Calculations on a C atom (bonded to N and 2 C; one of 2 alike) of intact adsorbed benzotriazole on fluorinated monoclinic HfO2(-111), with 18.3 F per nm² (coverage 0.76 per nm²) with r2SCAN on r2SCAN+rVV10 geometries (remark: the surface is metastable, as it has a lower form; a bond of the surface opens) yield a Bader charge of C (ground state) of 0.46 e, a Bader charge of C (with the core hole, counting its charge) of -0.78 e, an adsorbate's gain of Bader electrons with the core hole (which overstates the charge transfer) of 0.14 and a range of the initial-state C 1s shifts over the like atoms (highest less lowest) of 0.29 eV.

Calculations on a C atom (in C5H5Mg; bonded to H, 2 C and Mg; one of 5 alike) of reacted MgCp2 (split into C5H5Mg (on Cu) and C5H5 (on Cu)) on pristine Cu(100) (coverage = 0.99/nm2) with r2SCAN on r2SCAN+rVV10 geometries (remark: other products may be lower; a charge-transfer final state, so the main line may lie higher) yield a Bader charge of C (with the core hole, counting its charge) of -1.31 e and an adsorbate's gain of Bader electrons with the core hole (which overstates the charge transfer) of 0.56.

With r²SCAN, we obtain for the Cᵢ defect in Ru₂Al₃ in I4/mmm, tetragonal (ground-state configuration, C adjacent to 2 Al and 4 Ru) a Bader charge of C of -1.59 e and a Bader volume of C of 10.1 Å³.

With r2SCAN on r2SCAN+rVV10 geometries, we obtain for a C atom (in C8H23N2Si; bonded to 3 H and C; one of 4 alike) of reacted SiH2(NEt2)2 (turned into C8H23N2Si (with H from the slab, on Ga and O)) on amorphous InGaZnO₄ bearing 6.9 OH groups per square nanometer (coverage = 0.43/nm2) (remark: one small patch, and a learned potential made the glass; the surface is metastable, as it has a lower form; other products may be lower) a Bader charge of C (ground state) of -0.08 e, a Bader charge of C (with the core hole, counting its charge) of -1.13 e, an adsorbate's gain of Bader electrons with the core hole (which overstates the charge transfer) of 0.09 and a range of the initial-state C 1s shifts over the like atoms (highest less lowest) of 0.20 eV.

With r2SCAN on r2SCAN+rVV10 geometries, we obtain for a C atom (bonded to 3 H and O) of intact adsorbed MeOH on clean Cu₂O(111) (coverage = 0.81/nm2) (remark: another termination may be more stable; the surface is metastable, as it has a lower form; includes a rearrangement of the slab) a Bader charge of C (ground state) of 0.42 e.

With r2SCAN on r2SCAN+rVV10 geometries, we obtain for a C atom (bonded to 3 H and N; one of 4 alike) of intact adsorbed SiMe2(NMe2)2 on pristine β-Si₃N₄(0001) (coverage = 0.67/nm2) (remark: the surface is metastable, as it has a lower form; at best metastable, as a reacted form is lower) a Bader charge of C (ground state) of 0.16 e, a Bader charge of C (with the core hole, counting its charge) of -0.84 e, an adsorbate's gain of Bader electrons with the core hole (which overstates the charge transfer) of 0.17 and a range of the initial-state C 1s shifts over the like atoms (highest less lowest) of 0.65 eV.

With r2SCAN on r2SCAN+rVV10 geometries, we obtain for a C atom (bonded to H, 2 C and Ru, and to Mo of the surface) of intact adsorbed Ru(EtCp)2 on bare Mo(110) (coverage 0.89 per nm²) (remark: partly dissociated, with a bond stretched by over 18%) a Bader charge of C (ground state) of -0.31 e, a Bader charge of C (with the core hole, counting its charge) of -1.10 e and an adsorbate's gain of Bader electrons with the core hole (which overstates the charge transfer) of 0.88.

With r2SCAN on r2SCAN+rVV10 geometries, we obtain for a C atom (bonded to 2 H, C and S) of intact adsorbed EtSH on wurtzite (B4) ZnO with a bare (10-10) surface (coverage = 0.75/nm2) (remark: at best metastable, as a reacted form is lower) a Bader charge of C (ground state) of -0.07 e, a Bader charge of C (with the core hole, counting its charge) of -1.08 e and an adsorbate's gain of Bader electrons with the core hole (which overstates the charge transfer) of 0.18.

With r2SCAN on r2SCAN+rVV10 geometries, we obtain for a C atom (in a molecule with no bond to the surface; bonded to 2 H, N and C; one of 4 alike) of intact adsorbed SiH2(NEt2)2 on hydroxyl-covered (0001) face of alpha-Al₂O₃ bearing 15.3 bridged OH groups per square nanometre (coverage = 0.73/nm2) a Bader charge of C (ground state) of 0.38 e, a Bader charge of C (with the core hole, counting its charge) of -0.75 e, an adsorbate's gain of Bader electrons with the core hole (which overstates the charge transfer) of 0.06 and a range of the initial-state C 1s shifts over the like atoms (highest less lowest) of 0.08 eV.

Calculations on a C atom (in C7H12HfNO; bonded to 3 H and N; one of 2 alike) of the adsorbed product of the step O-Hf(C5H5)(NMe2)2* + H2O → O-Hf(C5H5)(NMe2)(OH)* + HNMe2 (earlier: HfCp(NMe2)3 binds at O-H and loses NMe2 as HNMe2) on hydroxylated hexagonal La2O3(0001), with 10.0 OH per nm² (coverage 0.83 per nm²) with r2SCAN on r2SCAN+rVV10 geometries (remark: one of several forms of this termination; the surface is metastable, as it has a lower form; the product may have lower forms; a little less sure, as it converged slowly) yield a Bader charge of C (with the core hole, counting its charge) of -0.76 e and an adsorbate's gain of Bader electrons with the core hole (which overstates the charge transfer) of 0.15.

Calculations on a C atom (in C5H5; bonded to H and 2 C, and to Pt of the surface; one of 3 alike) of the adsorbed product of the step RuCp2 → Ru(C5H5)* + C5H5* on Pt(111), with a quarter layer of O in fcc hollows (2×2) (coverage 0.94 per nm²) with r2SCAN on r2SCAN+rVV10 geometries (remark: the program warned about the relaxation's electronic state; the product may have lower forms) yield a Bader charge of C (ground state) of -0.06 e, a Bader charge of C (with the core hole, counting its charge) of -1.02 e, an adsorbate's gain of Bader electrons with the core hole (which overstates the charge transfer) of 0.96 and a range of the initial-state C 1s shifts over the like atoms (highest less lowest) of 0.17 eV.

With r²SCAN, we obtain for carbon diffusing interstitially in elemental silver in Fm-3m, cubic (at the highest-energy saddle point for 3D diffusion, C coordinated by 4 Ag) a Bader charge of C of -0.63 e and a Bader volume of C of 10.3 Å³.

With r²SCAN, we obtain for Sc_Si–P_Si in 4H-carborundum (polytype 4H, defect charge 0, Si position with 4-fold C coordination at 1.88-1.89 Å) a Bader charge of C (one atom 1.2 Å from the defect's centre) of -2.48 e, a Bader charge of C (mean over 2 atoms 2.4 Å from the defect's centre) of -2.47 e, a Bader charge of C (mean over 2 atoms 2.6 Å from the defect's centre) of -2.64 e, a Bader charge of Si (one atom 2.6 Å from the defect's centre) of 2.73 e, a Bader charge of C (one atom 3.2 Å from the defect's centre) of -2.50 e and a Bader charge of C (one atom 3.4 Å from the defect's centre) of -2.71 e.

Calculations on a C atom (in C4H10Ga; bonded to 3 H and C; one of 2 alike) of reacted GaEt3 (split into C4H10Ga (on Al and N) and C2H5 (on Al)) on clean AlN(10-10) (coverage = 1.08/nm2) with r2SCAN on r2SCAN+rVV10 geometries (remark: other products may be lower) yield a Bader charge of C (ground state) of -0.01 e, a Bader charge of C (with the core hole, counting its charge) of -1.11 e, an adsorbate's gain of Bader electrons with the core hole (which overstates the charge transfer) of 0.18 and a range of the initial-state C 1s shifts over the like atoms (highest less lowest) of 0.13 eV.

Calculations on a C atom (in C5MoO5; bonded to O and Mo, and to Pd of the surface; one of 3 alike) of reacted Mo(CO)6 (split into C5MoO5 (on Pd) and CO (on Pd)) on pristine Pd(111) (coverage = 0.95/nm2) with r2SCAN on r2SCAN+rVV10 geometries (remark: other products may be lower) yield a Bader charge of C (ground state) of 0.78 e, a Bader charge of C (with the core hole, counting its charge) of 0.11 e and an adsorbate's gain of Bader electrons with the core hole (which overstates the charge transfer) of 0.95.